Computed values

Within r²SCAN+rVV10, a top Y atom (originally bonded to 8 F) carrying 2 Br (the surface has 2 F fewer) on YF3(010) surface (surface unit cell of 1.66 nm²) is found to have a QTAIM charge of the Y atom of 2.38 e, a total net charge on the ligands (Bader) of -1.43 e, an outward shift of the Y atom of 0.03 angstrom, a d_min(Y–surface) of 2.21 angstrom and a no. of Y-surface bonds left of 7.